First-principles data

ZrNiRhAl [F-43m] by r2SCAN meta-GGA => Zr 4d projected DOS at the Fermi level (states/eV per Zr atom) 0.20, Ni 3d projected DOS at the Fermi level (states/eV per Ni atom) 0.22, Rh 4d projected DOS at the Fermi level (states/eV per Rh atom) 0.24, Al 3p projected DOS at the Fermi level (states/eV per Al atom) 0.13